First-principles data

DD-PBE0 on HSE06 geometries predicts that Ti incorporated on the Al sublattice next to Y incorporated on the Al sublattice in 2H-aluminum nitride (charge 0, spin 1/2, about Cs symmetry, nucleus: Al with 4 N at 1.87 to 1.90 Å, 3.17 Å from the atom with the most spin, mean of 2 alike) (remark: the isotropic part lacks core polarization) has an a_iso(²⁷Al) of 14.2 MHz and a ²⁷Al dipolar hyperfine coupling b (A_∥ = a_iso + 2b) of 1.16 MHz.